Calculated properties

Task: estimate the r2SCAN+U result for Cr₂ZrO₇ (space group #58).
Answer: ⟨V_Bader⟩(Cr) 7.9 Å3, ⟨V_Bader⟩(Zr) 10.3 Å3 and ⟨V_Bader⟩(O) 18.1 Å3

Q: What does r²SCAN give for Ti₅Al (space group #189)?
A: The worst-axis ρ0λ is 18.8 ×10⁻¹⁶ Ω m².

Q: What does r²SCAN give for Mg₂Zn (space group #180)?
A: The ε2^inter(0.5 eV) is 204, the ε2^inter(0.75 eV) is 111, the ε2^inter(1 eV) is 58, the ε2^inter(1.25 eV) is 36, the ε2^inter(1.5 eV) is 26 and the ε2^inter(2 eV) is 14.

Task: estimate the r2SCAN+U result for EuPuF₆ (space group #166).
Answer: mean Bader charge on europium atoms 2.12 e, mean Bader charge on plutonium atoms 2.57 e and mean Bader charge on fluorine atoms -0.78 e

Q: What does r²SCAN give for La₂Au₃Zn₅ (space group #72)?
A: The number of 3d electrons per zinc atom in filled states is 10 and the centroid of the occupied Zn 3d PDOS (EF = 0) is -7.46 eV.

Task: estimate the r2SCAN+rVV10 result for Sn₆As₅ (space group #12).
Answer: atomic volume 26 Å³ per atom

Task: estimate the r²SCAN result for Ti₆IrIn (space group #200).
Answer: mean Bader charge on titanium atoms 0.78 e, mean Bader charge on iridium atoms -3.01 e and mean Bader charge on indium atoms -1.68 e

Q: What does r2SCAN+rVV10 give for Ba₈RhP₃Cl₄ (space group #166)?
A: The basal-plane hole effective mass is 3.0 m₀ and the c-axis hole effective mass is 5.7 m₀.

Task: estimate the r²SCAN result for Y₅Co₂Cu (space group #140).
Answer: enthalpy of formation -0.1 eV per atom

Task: estimate the r²SCAN result for YAg₃Al₂ (space group #65).
Answer: Y 4d partial density of states at the Fermi level per eV per Y atom 0.83, Ag 4d partial density of states at the Fermi level per eV per Ag atom 0.054 and Al 3p partial density of states at the Fermi level per eV per Al atom 0.36

Task: estimate the r²SCAN result for CaB2S4 (space group R-3).
Answer: ⟨V_Bader⟩(Ca) 15.4 Å3, ⟨V_Bader⟩(B) 4.2 Å3 and ⟨V_Bader⟩(S) 30.4 Å3

Q: What does r²SCAN give for La2Au2As3 (space group C2/m)?
A: The stiffness matrix element C44 is 47.0 GPa, the stiffness matrix element C55 is 43.1 GPa, the stiffness matrix element C66 is 25.8 GPa, the stiffness matrix element C15 is -9.5 GPa, the stiffness matrix element C25 is -3.9 GPa and the stiffness matrix element C35 is -20.0 GPa.

Task: estimate the r²SCAN result for Sc2Ni12P7 (space group P-6).
Answer: bare Drude plasma energy 1.80 eV, lowest unscreened intraband plasma energy over electric-field directions 1.19 eV, position of the lowest plasmon resonance 20.56 eV, solar absorptance of an opaque sample 46 %, light transmittance τv of a 10 nm layer 31 % and width of the hyperbolic region 0.00 eV

Q: What does r²SCAN give for X2-Er₂SiO₅ (space group #15)?
A: The me* (DOS) is 0.51 m₀, the NC (300 K) is 9.1e+18 cm^-3, the energy separation between the two lowest conduction bands is 0.66 eV, the hole effective mass mh* is 3.7 m₀, the mdh* is 7.3 m₀ and the valence band effective density of states Nv at 300 K is 5e+20 cm^-3.

Task: estimate the r²SCAN result for TaNbGaC (space group P63mc).
Answer: worst-axis ρ0λ 31.7 ×10⁻¹⁶ Ω m²

Task: estimate the r²SCAN result for Sc₃ZnGa (space group #63).
Answer: saturation magnetization 0.20 T and electron spin polarisation at εF 7 %